Q: What does rev-vdW-DF2 give for gaseous Eu(C2H12B2N)3(thf) (C2H12B2N has SMILES [BH3-][N+]([BH3-])(C)C) (from the crystal with space group Pca21, 8 formula units per primitive cell, an ordered model of a disordered crystal)?
A: The net dipole moment is 4.23 D, the average Eu–O bond length is 2.501 Å and the average Eu–B bond length is 2.810 Å.

Q: What does a mean-field microkinetic model on RPBE//rev-vdW-DF2 (worse than guessing on published processes) give for thermal ALD of CoSi₂ on Co/Si-terminated CoSi₂(110) using CoCl₂ and then SiH₃CH₃ (doses: 10 Pa for 2 s then 100 Pa for 10 s, with 5 s purges) (remark: this model missed its lab check; growth may be false or begin too cold, as the functionals may put it too far downhill; growth from the precursor alone may be false; some by-products' volatility is assumed; saturation is unsure, as dense layers rebuild the surface; self-limited growth, off the film's composition, with solid C favoured)?
A: The net per-cycle Co growth at 100 °C is 8.3 atoms/nm², the net per-cycle Si growth at 100 °C is 0.00 atoms/nm², the net per-cycle Co growth at 200 °C is 6.7 atoms/nm², the net per-cycle Si growth at 200 °C is 0.00 atoms/nm², the net per-cycle Co growth at 300 °C is 8.4 atoms/nm² and the net per-cycle Si growth at 300 °C is 0.34 atoms/nm².

Task: estimate the r2SCAN+rVV10 result for GaN(101̄0) (one OH per top Ga, one H per top N) after HCl adsorption of 1.0 nm⁻² (0.99 nm² slab cell) (remark: a rebuilt layer, which a real surface needn't reach).
Answer: mean Bader charge of added Cl bonded to 1 Ga -0.64 e and average Cl–Ga distance for added Cl with 1 bonded Ga neighbours 2.189 Å

Task: estimate the r2SCAN on HSE06 geometries result for a Se-for-C substitution in 4H-silicon carbide (P6₃mc) (4H polytype, charge +1, spin 1/2, on the hexagonal site of C, about Cs symmetry, nucleus: C with 4 Si at 1.87 to 1.89 Å, 3.17 Å from the atom with the most spin).
Answer: spin density integrated over the atom's Voronoi cell 0.024 electrons

Q: What does LAK on r2SCAN geometries give for an O atom (neighbours In at 2.12 Å (which has 5 O), In at 2.13 Å (5 O), In at 2.16 Å (4 O); 2.64 Å from the defect) at interstitial H (charge -1; as H on metal; nearest metals In at 1.9 Å, In at 2.0 Å, In at 2.8 Å, In at 3.0 Å and In at 3.3 Å) in amorphous In2O3 (remark: such values missed their lab check; a learned potential made the glass; usually not the lowest form at this charge)?
A: The nuclear quadrupole coupling constant C_Q of ¹⁷O is 3.97 MHz and the quadrupole asymmetry parameter η is 0.82.

Q: What does HSE06+rVV10 on r2SCAN+rVV10 geometries give for Sr adatom on a free-standing 1T-HfSe₂ monolayer with a nearest-neighbour Se divacancy across the layer, one vacancy in the top and one in the bottom face (remark: the same calculation in r2SCAN+rVV10 missed its lab check; the empty opening is metastable)?
A: The E_sheet + E_free atom − E_sheet+atom at the most stable site is 3.09 eV, the E_TS (through-sheet penetration, free atom = 0) is -1.44 eV, the most favorable site energy, adatom on the perfect sheet as reference is 0.08 eV and the energy at the through-sheet saddle point with respect to an adatom on the defect-free sheet is 1.73 eV.

Task: estimate the r2SCAN-D4/SMD//B3LYP-D4 result for H₃O⁺-assisted hydrolysis of MoO₂(OH)–OMoO₂OH (a cluster mimicking MoO₃) at the Mo–O bond in water (6 additional explicit water molecules, 1 M etchant, hydrolysis) (remark: this method missed its lab check; includes the metal's uptake of water; the metal may hold too few waters; forms with a further bridge, which can be much lower, were left out).
Answer: free energy of the pre-reaction complex with respect to the isolated reactants at 25 °C -7.0 kJ/mol, ΔG_TS relative to the free reactants for Mo–O bond scission at 25 °C 27.5 kJ/mol and relative Gibbs energy of the post-reaction complex (25 °C, separated reactants as zero) 19.1 kJ/mol

Task: estimate the ωB97M-V//r2SCAN+rVV10 result for the reaction Ga* + 3 F* + 3 HI(g) → GaI3(g) + 3 HF(g) at the added Ga atom (originally bonded to 6 F) on (011̄2) GaF₃ with one additional GaF₃ unit (2.01 nm² slab cell) (remark: r2SCAN+rVV10 missed its lab check on which materials etch).
Answer: energy change of the overall reaction per etched atom 1.08 eV

Task: estimate the harmonic transition-state theory on r2SCAN+rVV10//rev-vdW-DF2 result for RhF₆* → RhF₅* + F* on Rh(111) already carrying 6.0 × 10¹⁴ NH/cm² (slab cell with a surface area of 1.01 nm²) (remark: the same calculation in rev-vdW-DF2 missed its lab check on clean surfaces' barriers; the energy of spin polarization is rev-vdW-DF2's; the layer rearranges into a higher form than its reference, and a lower one may exist; the slab's lower magnetic state isn't used; may be too fast, as any rise to the separated fragments isn't counted).
Answer: log₁₀ of the forward rate constant k_f (s⁻¹) at 200 °C 6.2, log₁₀ of the forward rate constant k_f (s⁻¹) at 300 °C 7.3 and log₁₀ of the forward rate constant k_f (s⁻¹) at 400 °C 8.1

Task: estimate the DFT (PBEsol) result for Mo in an interstitial position in cubic boron arsenide (F4̄3m) (neutral charge state) (remark: from a small supercell, whose images affect the defect strongly; the force constants are rough).
Answer: direction-independent on-site spring constant k of molybdenum 27.0 eV/Å²

Task: estimate the DFT (r2SCAN) result for a defect pair of a Si-on-Hf antisite and the O vacancy in hafnon (hafnium orthosilicate) (q = -2).
Answer: Bader charge of one O atom 2.7 Å from the defect center -1.48 e, Bader charge of one Hf atom 2.9 Å from the defect center 2.61 e, Bader charge of one O atom 2.9 Å from the defect center -1.56 e, Bader charge of one Si atom 3.0 Å from the defect center 3.19 e, Bader charge of one O atom 3.0 Å from the defect center -1.58 e and Bader charge of one Si atom 3.2 Å from the defect center 3.19 e

Q: What does r2SCAN on HSE06 geometries give for a defect pair of a Ca-for-Ga substitution and the O vacancy in β-gallium(III) oxide (C2/m) (charge 0, spin 1/2, on the O site with 3 Ga at a mean 1.91 Å and the Ga site with 6 O at a mean 2.00 Å, about C1 symmetry, nucleus: O with 3 Ga at 1.85 to 1.97 Å, 1.85 Å from the atom with the most spin) (remark: this charge is never the stable one; in a test radical the isotropic part was over 25% off the all-electron value)?
A: The isotropic ¹⁷O hyperfine constant A_iso is -61.7 MHz and the anisotropic part b of the ¹⁷O hyperfine interaction (A∥ = a_iso + 2b) is -11.3 MHz.

Task: estimate the r2SCAN ΔSCF on r2SCAN+rVV10 geometries result for a surface Cl atom (bonded to Si of the adsorbate; 2.4 Å above the adsorbate-free surface's top heavy atom) beside reacted trisilylamine (split into ClH8NSi3 (with Cl from the slab, with no bond to the surface) and H (on Ge)) on chlorine-passivated Si₀.₅Ge₀.₅(100)-2×1 surface (one Cl on each dimer atom) (adsorbed at an areal density of 0.82/nm²) (remark: its lab check passed, but had no case like this; one random arrangement of the alloy; other products may be lower).
Answer: E_B(Cl 2p3/2) (adsorbate-free surface E_vac = 0, calibrated to one experimental line) 204.99 eV

Task: estimate the HSE06 on r2SCAN geometries result for an In atom (bonded to 5 O and 1 H; to 6 O without the defect; 1.97 Å from the defect) at an O vacancy with one H 3.6 Å away (charge -1; as H on metal; the missing O was bonded to 3 In; the metals nearest to the vacant site are Ga at 1.7 Å, In at 1.7 Å, In at 2.3 Å, In at 3.1 Å and In at 3.1 Å) in amorphous indium gallium zinc oxide with an atomic ratio of In:Ga:Zn = 3:1:1 (remark: such values missed their lab check, which had only other elements; a learned potential made the glass; it may ionize in a larger cell; metals trap two of the electrons, and in HSE06 such forms are almost never as stable as charge +1).
Answer: ¹¹⁵In quadrupole coupling C_Q (eQV_zz/h) -281 MHz

Task: estimate the r2SCAN with HSE06 band edges result for a B-for-O substitution in MgZnO₂ (Pmc2₁) (ordered alloy, lattice site 2a, coordination shell Mg ×2, Zn ×2 at avg. 1.98 Å) (remark: the host's gap may be too narrow).
Answer: (2+/+) thermodynamic transition level above the valence band edge 2.85 eV and (2+/+) thermodynamic transition level below the conduction band edge 1.01 eV

Q: What does DFT (PBEsol) give for Re randomly substituted for Ti in TiSi₂ (titanium disilicide) (Fddd) (2.9 defects per 100 lattice sites, i.e. 9% of the Ti sublattice)?
A: The density ρ is 4.69 g cm⁻³ and the ΔV/V_0 vs. the defect-free crystal with equal site count (uncertainty ≥ 0.5 percentage points) is -0.8 %.

Task: estimate the r2SCAN+rVV10 result for the band of the O-H stretch of OH bonded to Hf and Si (2 modes per cell) at the reacting site after the step O-H* + HfCl4 → O-HfCl3* + HCl on OH-terminated Si(111) (one OH per surface Si atom) (1.2 nm² per periodic cell) (remark: not checked against measurements; an idealized termination; the product may have lower forms).
Answer: I_IR per cell (E ⊥ surface) 35 km/mol

Q: What does r2SCAN+rVV10//rev-vdW-DF2 give for PF₃ adsorbed on the mixed aluminum/rhodium-terminated (110) face of RhAl already covered with 7.9 phosphorus atoms per square nanometer (slab cell with a surface area of 1.01 nm²) (remark: the same calculation in rev-vdW-DF2 missed its lab check on clean surfaces; the layer has a lower arrangement that the search missed; the search may have missed a lower arrangement of the layer; it binds differently on the clean surface)?
A: The E_ads − E_ads(clean surface), positive if weaker is 1.67 eV.

Q: What does r2SCAN with HSE06 band edges give for an Ir-for-C substitution in Si₂CN₄ (silicon carbodiimide nitride) (Aea2) (atoms exchanged with reservoirs of the pure elements) (remark: not converged with the cell's size; not checked against measurements)?
A: The formation energy with the Fermi level at midgap is 4.86 eV and the favored charge state for the Fermi level at the gap center is -1 e.

Task: estimate the HSE06 on r2SCAN geometries result for a Ga atom (bonded to 4 O; 2.48 Å from the defect) at interstitial H (charge -1; as a hydroxyl; nearest metals Ga at 2.5 Å, Ga at 2.6 Å, Ga at 2.6 Å, In at 2.8 Å and In at 2.8 Å) in amorphous indium gallium zinc oxide with an atomic ratio of In:Ga:Zn = 3:2:1 (remark: such values missed their lab check; a learned potential made the glass; it may ionize in a larger cell; metals trap two of the electrons, and in HSE06 such forms are almost never as stable as charge +1; includes a lasting rearrangement of the glass; the sign means little, as η is near 1).
Answer: ⁷¹Ga quadrupolar coupling constant C_Q -8.1 MHz

Task: estimate the DFT (r2SCAN) result for an additional tin atom in the amorphous MoN matrix (geometry-optimized from the largest cavities, site average) (remark: not checked against measurements; a learned potential made the glass).
Answer: dissolution energy relative to bulk Sn 1.51 eV

Q: What does RPBE on r2SCAN geometries give for Si migration by the vacancy mechanism in NbAl3 (I4/mmm) (on Al's site, paired with a vacancy of Al) (remark: not checked against measurements; activation energies built on it missed their lab check)?
A: The barrier to migration parallel to the (001) plane is 1.07 eV, the upper-bound activation energy for migration in three dimensions is 1.26 eV and the energy of the highest solute–vacancy exchange transition state above the lowest-energy solute–vacancy pair is 1.03 eV.

Task: estimate the hybrid DFT (HSE06) result for a defect pair of a Ga-for-Hf substitution and a Ga-for-Hf substitution in HfZrO₄ (HZO) (Pc) (polar orthorhombic phase, Hf and Zr in alternate (001) planes, charge -1, spin 1/2, about C1 symmetry, nucleus: Ga with 4 O at 1.90 to 1.97 Å, part of the defect, 2.7 Å from the atom with the most spin) (remark: this charge is never the stable one; the isotropic part lacks core polarization).
Answer: ⁶⁹Ga A-tensor eigenvalue of least magnitude -18.4 MHz, middle principal value of A(⁶⁹Ga) by magnitude -19.7 MHz and largest-magnitude principal value of the ⁶⁹Ga hyperfine tensor -19.9 MHz

Task: estimate the DFT (r2SCAN) result for Si on Al's site next to Zr on Al's site in alpha-Al2O3 (R-3c) (in its lowest form at each charge) (remark: the pair may not be bound; not checked against measurements).
Answer: P_min (q = +2, E_F at VBM), lowest principal value of the elastic dipole tensor P_ij (P > 0 for expansion) 9.7 eV, intermediate principal value of the force dipole tensor (elastic dipole, positive for dilation of the crystal) in the +2 charge state, E_F at the valence band top 9.8 eV and highest principal component of the elastic dipole tensor, P_max (charge state +2, Fermi level at the valence band maximum, positive for expansion of the host) 21.2 eV

Q: What does r2SCAN on r2SCAN+rVV10 geometries give for a surface Ir atom (bonded to 9 Ir, and to C and Cr of the adsorbate; 1.2 Å below the adsorbate-free surface's top heavy atom) beside reacted Cr(CO)6 (split into C4CrO4 (on Ir), CO2 (with O from the slab, with no bond to the surface) and CO (on Ir)) on Ir(111), with a quarter layer of O in fcc hollows (2×2) (coverage 0.98 per nm²) (remark: other products may be lower)?
A: The Bader charge on Ir in the ground state is -0.07 e and the Bader charge on core-ionised Ir, counting the hole's positive charge is -0.23 e.

Q: What does hybrid DFT (HSE06) give for a-In-Sn-Zn-O (In:Sn:Zn = 1:1:1) containing an H_i defect (structure 2, 150 atoms per cell, E_F = E_C, μ = ½E(H₂)) (remark: a learned potential made the glass; the activation energy is too high, to judge by measurements on In-Ga-Zn oxides)?
A: The E_f + E_m (lowest formation energy, long-range migration barrier), q = +1 is -0.13 eV.

Task: estimate the HSE06 + a hydrogenic model with r2SCAN's band mass result for Mg in an interstitial position in rhombohedral bismuth(III) selenide (R3̄m) (remark: a lower state may be missing; spin-orbit coupling matters here, and is left out; this method missed its lab check).
Answer: (2+/+) thermodynamic transition level above the valence band edge 0.84 eV, (2+/+) thermodynamic transition level below the conduction band edge 0.00 eV, (+/0) thermodynamic transition level above the valence band edge 0.84 eV and (+/0) thermodynamic transition level below the conduction band edge 0.00 eV

Task: estimate the LAK on r2SCAN geometries result for an O atom (neighbours Zn at 1.90 Å (which has 4 O), Zn at 1.93 Å (3 O), Zn at 1.98 Å (2 O); 2.61 Å from the defect) at an O vacancy with one H 2.9 Å away (charge -1; as H on metal; the missing O was bonded to 1 Ga and 3 Zn; the metals nearest to the vacant site are Zn at 1.7 Å, Ga at 1.7 Å, Zn at 1.7 Å, Zn at 2.6 Å and Zn at 2.9 Å) in amorphous indium gallium zinc oxide with an atomic ratio of In:Ga:Zn = 1:3:6 (remark: such values missed their lab check; a learned potential made the glass; metals trap two of the electrons, and in HSE06 such forms are almost never as stable as charge +1).
Answer: nuclear quadrupole coupling constant C_Q of ¹⁷O 2.33 MHz and quadrupole asymmetry parameter η 0.72

Task: estimate the hybrid DFT (HSE06) result for a Si dangling bond (backed by two Si and one Ge, a model of the Pb1 centre) near the interface of SiO2 on Si0.75Ge0.25(001) strained to Si (1.0 Å into the Si0.75Ge0.25 from interface 1, total charge 0, reaction: Si-H + NH3 → Si-NH2 + H2) (remark: one path at one site in one model; the bonds that change differ from those named; an end point may not be fully relaxed; the path dips below its start; not checked against measurements).
Answer: ΔE‡ (forward) 1.86 eV and reaction energy 0.17 eV

Q: What does r2SCAN+rVV10 on r2SCAN geometries give for an additional nickel atom in the amorphous Zr₂Al₂O₇ matrix (q = +2, cell-to-cell mean) (remark: not checked against measurements; a learned potential made the glass)?
A: The energy barrier to migrate 10 Å from the most stable site is 2.72 eV.

Task: estimate the LAK on r2SCAN geometries result for a Ga atom (bonded to 4 O at 1.86 to 1.92 Å) in a-Ga-Zn-O (cation ratio Ga:Zn = 1:2) (defect-free, melt-quenched sample 4) (remark: such values missed their lab check; a learned potential made the glass).
Answer: ⁷¹Ga quadrupolar coupling constant C_Q 23.0 MHz

Task: estimate the DFT (PBEsol) result for substitutional Mg on the Al sublattice at the (211) twin boundary in θ-CuAl₂ (A = 0.74 nm² per solute) (remark: not checked against measurements).
Answer: Rice-Wang change in cleavage work per impurity atom (negative when embrittling), impurity left in place on cleavage -0.13 eV